Simulation summary

Hf$_2$Te (P4/nmm) by r2SCAN+rVV10 => modulus of rigidity (G) 39 GPa, Young's modulus 93 GPa
NaSrFe4As4 (Cmmm), (010) surface by DFT-r2SCAN (remark: on (010), with the saddle 0.42 eV below the gas) => r2SCAN H$_2$O(g) dissociative chemisorption barrier 0.00 eV